First-principles data

## tetragonal BaZr2Ru3 (P4/mmm)
GGA-PBEsol results
calculated bandgap: 0.0 eV

## Sr8Mn7VSe8O48 (P312)
r²SCAN+U results
calculated bandgap: 1.7 eV

## cubic Y5Al3Se12 (Ia-3d)
HSE results
calculated bandgap: 1.8 eV

## rhombohedral Ca2CdZnAs2S (R3m)
HSE results
calculated bandgap: 1.6 eV